DFT results

formula, case, functional, remark, quadrupole coupling C_Q of ¹⁷O [MHz]
amorphous InGaZnO4 (cooled at 270 K/ps), "O atom (bonded to 2 Ga and 1 Zn; 2.75 Å from the defect) at interstitial H (charge -1; as H on metal; nearest metals Zn at 1.6 Å, In at 1.8 Å, Ga at 2.5 Å, Zn at 3.0 Å and In at 3.2 Å)", LAK on r2SCAN geometries, such values missed their lab check; a learned potential made the glass; usually not the lowest form at this charge, 4.80